First-principles data

NiPtAg6Cu8 [Pm], ε_biax = +2.4% in the (010) plane | DFT (PBEsol) (remark: doubtful) | energy relative to the unstrained structure: 11.47 meV/atom
Ti2CuAl3 [Cm], ε_biax = +0.75% in the (010) plane | EAM (force field) | energy relative to the unstrained structure: 0.483 meV/atom | half-trace of the in-plane stress tensor (compression negative): 0.618 GPa
HfSi3O8 [P2], -1.5% biaxial strain in the (001) plane | PET-OMat-S (machine-learned potential) | energy relative to the unstrained structure: 6.702 meV/atom | half-trace of the in-plane stress tensor (compression negative): -8.170 GPa
TiSeTe [P-3m1], +2% equibiaxial strain in (0001), other strain components zero | DFT (LDA) | energy relative to the unstrained structure: 6.114 meV/atom | half-trace of the in-plane stress tensor (compression negative): 2.279 GPa
InS [C2/m], +1% equibiaxial strain in (001), other strain components zero | revPBE+D3(BJ) | energy relative to the unstrained structure: 2.187 meV/atom | half-trace of the in-plane stress tensor (compression negative): 1.526 GPa
WMo2 [Fmmm], uniaxial strain ε = +4.5% along [001] | EAM (force field) | energy relative to the unstrained structure: 33.20 meV/atom | σ_uniaxial (tensile > 0): 15.08 GPa
ordered ZnS0.25Se0.375Te0.375 [Pm], -4.5% equibiaxial strain in (001), other strain components zero | Stillinger-Weber (force field) | energy relative to the unstrained structure: 79.84 meV/atom | half-trace of the in-plane stress tensor (compression negative): -13.31 GPa
CaMgCuS3 [P-6], +2% uniaxial strain along [0001] | MACE-MPA-0 (machine-learned potential) | energy relative to the unstrained structure: 2.123 meV/atom | σ_uniaxial (tensile > 0): 1.600 GPa